Formula, Space group, Case, Theory, Result, experiment
half-Heusler YPdSb, F-43m, -, r2SCAN+rVV10, volume per atom 23.4 Å³/atom, -
Y2Ni4Ga3, Cmce, -, r2SCAN, magnetic moment 0.00 Bohr magnetons per atom, -
Ni2CuAl, P4/mmm, slab: large, RPBE, Ead of C using RPBE 2.53 eV; Ead of O using RPBE 0.02 eV; RPBE adsorption energy of C relative to that of O 2.51 eV, -
BaSi, Cmcm, -, HSE06, theoretical E_gap 0.00 eV, -
LiRh4In3Ga2, Cmmm, -, r2SCAN, shear modulus of elasticity 61 GPa; elastic modulus 160 GPa, -
Zr5Ge2Si, I4/mcm, -, r2SCAN, E_form -0.84 eV/atom, -
LiNbO3-type LiTaO3, -, -, HSE06, theoretical minimum direct band gap 5.41 eV, smallest direct gap = 4.9 eV (298 K)
Ba2Pt3(021) surface, Cmce, -, r2SCAN+rVV10, electron work function 2.05 eV, -
AgAsSe2, C2/c, -, r2SCAN+rVV10, bulk modulus 28 GPa, -
PbNiV2O8, C2/m, element: O, r2SCAN+U, formation energy of a surface O vacancy 0.42 eV, -
CuPS, Pbcn, -, an optimally tuned hybrid (PBE-based), tuned percentage of short-range HF exchange 24.6 %; spread of the Wannier function used for tuning 0.66 Å², -
NbSb31O48, P1, -, r2SCANh, theoretical E_gap 1.49 eV, -